We ran DFT (PBEsol) on the (100) surface of Cd2HgSSe2 (Imm2, no. 44) (4.3 Å thin film) and found that its valence band maximum below the vacuum level is 5.63 eV.